With r²SCAN, we obtain for Sc4MgPdAl2 [R-3m, #166] a ρλ product along the least favorable axis of 27.3 ×10⁻¹⁶ Ω m².